Calculated properties

Within a collision-limit estimate on CCSD(T)//PBE0-D3(BJ), the gas-phase reaction ZrCl3(OiPr) → ZrCl2(OiPr) + Cl (remark: not checked against measurements) is found to have a log10 of an upper bound on the high-pressure rate constant in s⁻¹ (200 °C) of -36.0, a log10 of an upper bound on the high-pressure rate constant in s⁻¹ (300 °C) of -26.7 and a log10 of an upper bound on the high-pressure rate constant in s⁻¹ (400 °C) of -20.2.
Within ωB97X-D3(BJ), the homogeneous gas-phase silylation step SiH(CH$_{3}$)$_{3}$ + SiH$_{4}$ → CH$_{3}$Si(CH$_{3}$)$_{2}$SiH$_{3}$ + H$_{2}$ is found to have a Si-H distance (reacting bond in the first reactant) of 1.49 Å, a Si-H Mayer bond order (reacting bond in the first reactant) of 0.94, a Hirshfeld charge on the Si in the first reactant of 0.36 e, a H-Si distance (reacting bond in the second reactant) of 1.48 Å and a H-Si Mayer bond order (reacting bond in the second reactant) of 0.96.
Within r2SCAN with a full core hole, an O atom (neighbours Ga at 1.80 Å (which has 4 O), Ga at 1.83 Å (4 O), In at 2.17 Å (6 O)) in amorphous In-Ga-Zn oxide (In:Ga:Zn = 4:2:3) (defect-free, quenched sample 2, 1 eV broadening, energy scale calibrated to ZnO's measured peak) (remark: not checked against measurements; a learned potential made the glass) is found to have a peak cross-section of the O K-edge absorption (1st of 3 peaks) of 1.11 Mb, a peak cross-section of the O K-edge absorption (2nd of 3 peaks) of 0.88 Mb and a peak cross-section of the O K-edge absorption (3rd of 3 peaks) of 0.46 Mb.
Within HSE06 on r2SCAN+rVV10 geometries, a free-standing (100) film of 4 cation layers cut from rock salt (Fm-3m) MgO (bare) (remark: not checked against measurements; the k-mesh can miss a band edge) is found to have an electron affinity (from the bulk band edge, mean of both faces) of -0.57 eV.
P-site Ga in zinc-blende indium phosphide [F$\bar{4}$3m] (spin magnetic moments of 0 and 1 μB in charge states +4 and +3, respectively, metastable in charge state +3) was studied in r2SCAN (remark: it has rearranged away from the named sites; one charge is never the lowest (negative U); such values missed their lab check), where its relaxation energy (charge +4, from the geometry of charge +3) equals 0.31 eV, its Huang Rhys factor (charge +4, from the geometry of charge +3) equals 31, its effective phonon energy (charge +4, along the +4/+3 configuration coordinate) equals 9 meV, its relaxation energy (charge +3, from the geometry of charge +4) equals 0.19 eV, its Huang Rhys factor (charge +3, from the geometry of charge +4) equals 19 and its effective phonon energy (charge +3, along the +4/+3 configuration coordinate) equals 9 meV.
wurtzite AlN with Be on 25% of the cation sites and Sn on 25% of the cation sites (stress-free, one quasi-random Al24Be12Sn12N48 cell) was studied in HSE06 (remark: the same calculation in r2SCAN+rVV10 missed its lab check), where its electromechanical coupling kt² equals 7.0 %.
An In atom (with a share of the trapped electrons; neighbours O at 2.09, 2.22, 2.28 and 2.34 Å; nearest metal In at 2.88 Å; 2.95 Å from the defect) at interstitial H (charge -1; as a hydroxyl; nearest metals Zn at 2.3 Å, Zn at 2.3 Å, Zn at 2.4 Å, Zn at 2.5 Å and Zn at 2.7 Å) in amorphous In-Zn oxide (In:Zn = 1:3) was studied in r2SCAN (remark: a learned potential made the glass; it may ionize in a larger cell; metals trap two of the electrons, and in HSE06 such forms are almost never as stable as charge +1; includes a lasting rearrangement of the glass), where its gain of s electrons in the atom's sphere (relative to the same atom without the defect) equals 0.10.
The three-layer (111) twin lamella in gallium nitride [F$\bar{4}$3m] (both interfaces combined) was studied in PBEsol on r2SCAN geometries, where its step in an electron's potential energy across the fault (going towards the cation face) equals 0.163 eV.
Within ωB97M(2)//PBE0-D3(BJ), the gas-phase reaction Cr(PF3)3 → Cr(PF3)2 + PF3 (remark: this method missed its lab check; a ground state's spin is unsure) is found to have a bond dissociation enthalpy at 298 K of 121.8 kJ/mol.
Within r2SCAN on r2SCAN+rVV10 geometries, a freestanding (100) film of orthorhombic TiO$_{2}$ (brookite, space group Pbca) with a thickness of 6 cation layers (indexed in a 9.2 × 5.4 × 5.1 Å basis, double-sided HCl adsorption, 1 per side per 28 Å² cell) (remark: not checked against measurements; sensitive to the arrangement of H) is found to have a magnitude of the difference between its faces' vacuum levels of 0.01 eV.
Within LAK on r2SCAN geometries, a Zn atom (bonded to 4 O at 1.94 to 2.10 Å) in amorphous In-Ga-Zn oxide (In:Ga:Zn = 1:1:2) (defect-free, quenched sample 6) (remark: such values missed their lab check; a learned potential made the glass; the sign means little, as η is near 1) is found to have a quadrupole coupling C_Q of ⁶⁷Zn of 17.8 MHz.
Within r2SCAN + transition-state theory with a kT/h prefactor, a Si dangling bond backed by two O and one Si near the SiO$_{2}$/Si(110) interface (1.4 Å into the amorphous SiO2 from interface 1, total charge 0, reaction: Si-H + H2O → Si-OH + H2) (remark: one path at one site in one model; not checked against measurements) is found to have a log10 of the zero-point-corrected forward rate per second (at 125 °C) of -6.0 and a log10 of the zero-point-corrected forward rate per second (at 400 °C) of 2.0.
C on O's site next to F on O's site in HfO2 [Pca21] (in its lowest form at each charge) was studied in DD-r2SCAN (remark: not checked against measurements), where its transition level above valence band (-1/-3) equals 6.24 eV, its pressure coefficient of the transition level's height above the valence band (-1/-3) equals 17 meV/GPa and its pressure coefficient of the transition level's depth below the conduction band (-1/-3) equals -6 meV/GPa.
the gas-phase dissociation BaO → Ba + O was studied in CCSD(T)//ωB97X-D3(BJ) (remark: not checked against measurements), where its bond dissociation energy at 0 K equals 5.55 eV.
An O atom (bonded to 2 In and 2 Zn at 1.91 to 2.16 Å) in amorphous phase of In-Ga-Zn-O with 2:1:2 cation stoichiometry (pristine structure from quench run 3) was studied in LAK on r2SCAN geometries (remark: such values missed their lab check; a learned potential made the glass), where its quadrupole coupling C_Q of ¹⁷O equals 2.31 MHz.
Within rev-vdW-DF2, a 3-atom Ir cluster on Si(100)-(2×1):F with one F on each dimer atom (lowest-energy motif found, surface reactions not excluded) (remark: the same calculation in r2SCAN+rVV10 missed its lab check; may include a change of the surface itself; an atom lies within the surface; it reacts with the surface, and a lower structure may well be missing) is found to have an energy per atom relative to the bulk metal of 0.45 eV and a binding energy per atom against free atoms (positive if bound) of 7.26 eV.
cleavage of the PH(NCO)–H bond in gas-phase PH$_{2}$(NCO) was studied in B2GP-PLYP-D3(BJ)//ωB97X-D3(BJ) (remark: not checked against measurements), where its bond dissociation energy at 0 K equals 3.14 eV.
Within PBEsol on HSE06 geometries, the model's 41 O atoms bonded to two Hf and two Zr in the orthorhombic Hf0.5Zr0.5O2 in a stack of amorphous Al$_{2}$O$_{3}$ with an orthorhombic Hf$_{0.5}$Zr$_{0.5}$O$_{2}$(100) overlayer (remark: atoms' shifts narrowly missed their lab check; one small model of the interface; the alloy is an ordered stand-in) is found to have a mean initial-state O 1s binding-energy shift (relative to the mean line inside the orthorhombic Hf0.5Zr0.5O2) of 0.18 eV, a lowest initial-state O 1s binding-energy shift (relative to the mean line inside the orthorhombic Hf0.5Zr0.5O2) of -0.16 eV and a highest initial-state O 1s binding-energy shift (relative to the mean line inside the orthorhombic Hf0.5Zr0.5O2) of 0.48 eV.
Within ωB97M-V/C-PCM//B3LYP-D4, the GeH$_{2}$(SiH$_{3}$)-SiH$_{3}$ + H$_{2}$O$_{2}$ reaction in water (Ge–Si bond oxidation, cluster model of SiGe) (3 additional H2O treated explicitly, etchant at 1 mol dm⁻³, oxidation in one elementary step as an alternative to the lowest route found) (remark: this method missed its lab check; ωB97M-V's barriers for Ge and SiGe are far above those from measured etch rates) is found to have a Gibbs energy barrier at 25 °C (largest rise from the reactants or any minimum reached first) of 148.3 kJ/mol.
Within RPBE//rev-vdW-DF2, the decomposition of surface-bound RuH(PF$_{3}$) to surface-bound RuH and PF$_{3}$ on aluminum-terminated RuAl(100) is found to have an activation barrier from the adsorbed reactant of 1.75 eV.
O-site Se in β-gallium oxide (lowest-energy structure taken separately for each charge) was studied in HSE06 (remark: not checked against measurements), where its lowest principal value of the elastic dipole (positive if it expands the crystal) (charge 0) equals 14.2 eV, its middle principal value of the elastic dipole (positive if it expands the crystal) (charge 0) equals 16.4 eV and its highest principal value of the elastic dipole (positive if it expands the crystal) (charge 0) equals 23.0 eV.
Within RPBE on r2SCAN+rVV10 geometries, Co (single atom) / free-standing pristine 1L 1H-MoTe$_{2}$ (remark: not checked against measurements) is found to have a barrier to pass through the sheet from its deepest site of 2.08 eV.
Within LAK on r2SCAN geometries, an O atom (bonded to 3 In and 1 Zn; 3.44 Å from the defect) at an O vacancy (charge 0; the missing O was bonded to 2 In, 1 Ga and 1 Zn; nearest metals Zn at 1.4 Å, In at 2.3 Å, In at 2.4 Å, Ga at 2.4 Å and Zn at 3.5 Å) in amorphous phase of In-Ga-Zn-O with 2:1:1 cation stoichiometry (remark: such values missed their lab check; a learned potential made the glass; it may ionize in a larger cell) is found to have a quadrupole coupling C_Q of ¹⁷O of 2.21 MHz.
Within optB88-vdW//PBE0-D3(BJ), the gas-phase reaction Al(C2H5)F2 → AlF2 + C2H5 (remark: not checked against measurements) is found to have a reaction enthalpy at 298 K of 304.9 kJ/mol.